We ran DD-r2SCAN on As on Si's site next to Zr on Si's site in alpha-quartz SiO2 (P3221) (net spin 0 μB at charge +1 and 1 μB at charge 0) (remark: one charge is never the lowest (negative U); other motions may carry the capture; one vibration describes it poorly; such barriers missed their lab check, and real ones can be far lower) and found that its Marcus barrier height for electron trapping at the defect with charge +1 is 0.10 eV. We ran DFT-HSE06 on the La-vacancy pair (La_Zr–V_O) in monoclinic zirconium(IV) oxide (P2₁/c) (charge 0, spin 1/2, on the O site with 3 Zr at a mean 2.09 Å, about C1 symmetry, nucleus: O with 4 Zr at 2.16 to 2.31 Å, 5.65 Å from the atom with the most spin) and found that its p contribution to the site's PAW-sphere spin magnetisation is 0.008 electrons. When one CO2 molecule in amorphous-phase GeS₂ (in the limiting constriction of one cell, whose centre lies 2.67 Å from the nearest atom of the undistorted network, shortest contact 2.88 Å for C···S) is calculated with r2SCAN on r2SCAN+rVV10 geometries (remark: not checked against measurements; a learned potential made the glass), the activation energy for permeation, from the gas phase to the top of the easiest path through the glass is 0.60 eV and the migration barrier from the lowest-energy site to the highest saddle point on the most favorable path through the glass is 0.58 eV. We ran DFT-HSE06 on an N vacancy near the interface of SiO2 on Si3N4 (model 2) (interface 2, depth 0.4 Å into a-SiO₂, 3 silicon neighbors) (remark: one site in one model; a metastable level; includes a wider rearrangement of the stack; the defect moves or rebonds away from this site; this method missed its lab check; includes rebonding) and found that its E − E_V of amorphous Si₃N₄ for the vertical 0 → +1 transition is -0.04 eV, its energy gained by relaxing the defect in charge state +1 from the geometry of charge state 0 is 2.94 eV and its ΔQ (+1/0) is 11.5 amu^½ Å. When an O atom (neighbours Zn at 1.98 Å (which has 5 O), In at 2.06 Å (5 O), In at 2.24 Å (6 O)) in a-InZnO (In:Zn = 2:1) (defect-free quenched configuration #3, spectral broadening 1 eV, measured ZnO peak used as the energy calibration standard) is calculated with r2SCAN with half a core hole (remark: such values missed their lab check; a learned potential made the glass), the E_onset (O K-edge, σ = 0.25 Mb) is 530.86 eV, the O K-edge absorption centroid position in the 528–548 eV window is 538.10 eV, the O K-edge NEXAFS peak position (1st of 3) is 534.0 eV, the absorption peak position E_peak at the O K edge (peak 2 of 3) is 535.5 eV and the O K-edge photoabsorption peak location (no. 3 of 3) is 538.2 eV. When Se on O's site in cubic Sc2O3 (Ia-3) is calculated with r2SCAN with HSE06 band edges (remark: a further charge may be stable; a charge may not be stable), the lowest stable charge state is -2 e. When the aqueous cleavage of the W-O bond of WO2(OH)-OWO2OH (a cluster model of WO3) by NH2OH (by its O) (3 further explicit waters, etchant at 1 mol/L, a path on which the metal first binds the new group) is calculated with ωB97M-V/SMD//B3LYP-D4 (remark: this method missed its lab check; the change with temperature is unreliable; the metal has fewer neighbors than in many solids, so may react far more easily than its film; the metal may hold too few waters; ωB97M-V's barriers on metals are below measured ones; forms with a further bridge, which can be much lower, were left out), the Gibbs free energy barrier at 80 °C (largest rise from the reactants or any preceding minimum) is 42.6 kJ/mol and the log10 k (Eyring, per bond, k in s⁻¹, 80 °C, 1 M etchant) is 6.6. When the Si–Ge bond-breaking reaction in the etching of SiGe by aqueous HF₂⁻ with NH₄⁺, modeled by the Si(GeH₃)₃-GeH₃ cluster (1 M pre-complexed etchant, +3 explicit H2O, associative route, alternative to the lowest route found) is calculated with ωB97M-V/SMD//B3LYP-D4 (remark: this method missed its lab check; ωB97M-V's barriers for Ge and SiGe are far above those from measured etch rates), the Gibbs free energy barrier at 25 °C (largest rise from the reactants or any preceding minimum) is 109.8 kJ/mol. We ran RPBE at r2SCAN's lattice on the Ga-H pair (Ga_Al–Hᵢ) in aluminium nitride (charge -1, Cs symmetry, local vibrational mode: the 2nd highest of 3) and found that its harmonic frequency is 1657 cm-1. We ran RPBE on r2SCAN geometries on vacancy-assisted Ge migration in tantalum diboride (P6/mmm) (substitutional on the Ta site, paired with V_Ta) (remark: not checked against measurements; activation energies built on it missed their lab check) and found that its migration barrier within the (001) plane is 4.45 eV, its upper-bound activation energy for migration in three dimensions is 7.57 eV and its maximum saddle-point energy of the dopant-moving jumps, with the lowest dopant–vacancy pair as zero is 0.94 eV. We ran DFT-PBEsol on Hf₀.₅Zr₀.₅O₂:Ba (Pca2₁, 6.25% cation-site substitution, 3.12% of O sites vacant for charge balance) (epitaxial constraint: polar phase (001), biaxial strain +2%, orientation of lowest energy for this phase, 1 SQS, Hf₁₅Zr₁₅Ba₂O₆₂) (remark: not checked against measurements) and found that its energy relative to the polar orthorhombic Pca2_1 film is -17.6 meV per formula unit. When an ordered monolayer of the thiol C12H23F3S (R-SH → RS* + ½ H2, R = 12,12,12-trifluorododecyl) on bare Ta(110) surface (packing density 3.26 molecules/nm², 1 per supercell) is calculated with optB88-vdW on rev-vdW-DF2 geometries (remark: not checked against measurements; noisy by about 0.05 eV), the WF of the uncoated surface is 4.98 eV.